With r²SCAN+U, we obtain for AlCrW2O8 in P2/c (remark: without scattering by spins) a lattice thermal conductivity along a at 300 K by the Boltzmann equation in r2SCAN+U of 10.98 W/(m K), a lattice thermal conductivity along b at 300 K by the Boltzmann equation in r2SCAN+U of 9.12 W/(m K), a lattice thermal conductivity along c at 300 K by the Boltzmann equation in r2SCAN+U of 9.81 W/(m K), a lattice thermal conductivity in its best direction at 300 K by the Boltzmann equation in r2SCAN+U of 11.07 W/(m K) and a mean lattice thermal conductivity with one isotope of each element at 300 K by the Boltzmann equation in r2SCAN+U of 9.78 W/(m K).
With r²SCAN, we obtain for the (1 1 0) surface of NaCaP in F-43m an ionization energy of 3.94 eV.